{"compound": "monolayer SnS2 on a polar monolayer of α-In2Se3-type In2Te3", "system": "2×2 on √3×√3 cells, rotated by 30°, the polar layer strained to fit, the polar layer's dipole away from SnS2, which lies on its sixfold side", "method": "HSE06 on r2SCAN+rVV10 geometries", "remark": "not checked against measurements", "valence band offset (SnS2 VBM minus polar-layer VBM) [eV]": -1.646, "E_VBM(SnS2) − E_vac(below the polar layer) [eV]": -6.365, "CBM of SnS2 relative to the CBM of the polar layer [eV]": -0.380, "SnS2 CB edge vs. vacuum below the polar layer [eV]": -3.933}